{"formula": "PbSnTe2", "case": "(110) film, about 10 Å thick ({100} on the underlying cubic axes), with Cd for the outermost Sn", "xc": "WC", "average DOS within approximately ±0.2 eV of the Fermi level [states/eV per atom]": 0.154}
{"formula": "Ni4GeSi", "case": "(010) film, about 10 Å thick (on the ordered crystal's own axes), with Pt for the outermost Ge", "xc": "DFT (r2SCAN)", "average DOS within approximately ±0.2 eV of the Fermi level [states/eV per atom]": 0.685}
{"formula": "marcasite-type copper diselenide", "case": "(1 0 0) facet, 7.5 Å film", "xc": "DFT (PBEsol)", "average DOS within approximately ±0.2 eV of the Fermi level [states/eV per atom]": 0.598}
{"formula": "In", "sg": "P63/mmc", "case": "(10-10) surface, 5.7 Å film", "xc": "PBE+rVV10L", "average DOS within approximately ±0.2 eV of the Fermi level [states/eV per atom]": 0.488}